Boltzmann equation in r2SCAN, with Hf's mass set to 47.9 predicts that orthorhombic calcium hafnium oxide (temperature: 300, mass of: Hf, mass: 47.9) has an orientation-averaged phonon thermal conductivity at 300 K from the Boltzmann transport equation using r²SCAN and a modified mass for one element of 6.18 W/m-K, a maximum directional κ_L at 300 K from the r2SCAN phonon Boltzmann transport equation with one element's mass modified of 6.60 W/m-K, a smallest principal component of the lattice thermal conductivity tensor at 300 K from the Boltzmann transport equation with r²SCAN and a modified mass for one element of 5.54 W/m-K, a ratio of κ_ph along the most conductive direction to that along the least conductive at 300 K with one element assigned a different mass (Boltzmann transport, r²SCAN meta-GGA) of 1.19, a direction-averaged κ_L at 300 K without isotope scattering (r2SCAN phonon BTE, modified atomic mass for one element) of 6.23 W/m-K and a mean relative phonon linewidth at 300 K (BTE, r2SCAN, one element's mass changed) of 2.15 %.
r2SCAN+rVV10 predicts that a (001) slab of triclinic KSbSe₂ in No. 2 has an E_surf of 0.3 J m-2.
the Bethe-Salpeter equation for an X-ray absorption spectrum (on r2SCAN's bands) predicts that monoclinic zinc diazide in No. 14 (remark: at one of N's 6 sites) has a Bethe–Salpeter N 1s photoabsorption cross section at the lowest-energy peak of 3.57 Mb.
the Boltzmann equation for a metal (on r2SCAN's electron-phonon coupling, with PBEsol's spin-orbit correction) gives tetragonal Ta₄MoAs₄ in No. 87 an electron mean free path at 300 K of 6.6 nm, a phonon-limited electrical resistivity at 300 K of 66.04 μΩ cm, a ρ(300 K) for 8 nm × 8 nm wire (r2SCAN, SOC-corrected where applicable) of 106.2 μΩ cm, a Drude momentum relaxation time of electrons at 300 K in r2SCAN, with any spin-orbit coupling correction included of 13.9 fs, a ratio of worst-direction to best-direction resistivity in r2SCAN, after any SOC correction of 1.16 and a lowest principal value of ρ_e-ph at 300 K from r2SCAN with any correction for spin-orbit interaction of 62.97 μΩ cm.
BSE on r2SCAN predicts that orthorhombic Na₅WO₄N in No. 36 has a X-ray linear dichroism (XLD) at the nitrogen K edge of 6.82 Mb and a BSE depth of the lowest-energy N K-edge XAS peak below the CBM of 2.0 eV.
hybrid DFT (HSE06) predicts that mullite-type Bi₂Ga₄O₉ has an electronic dielectric constant of 4.02, a minimum optical phonon frequency at q = 0 of -26 1/cm and a highest phonon frequency at Γ with the non-analytical term correction of 889 1/cm.
DFT (r2SCAN) predicts that hexagonal Ag₃Al in No. 194 has a bulk modulus B of 109 GPa.
r2SCAN+DMFT at 600 K with a fixed double counting, paramagnetic, with an assumed rate for phonons gives Heusler Ni₂MnSb a paramagnetic ρ_DMFT(600 K) of 117 μΩ cm and a paramagnetic-state thermoelectric power at 600 K from dynamical mean-field theory of 24 uV/K.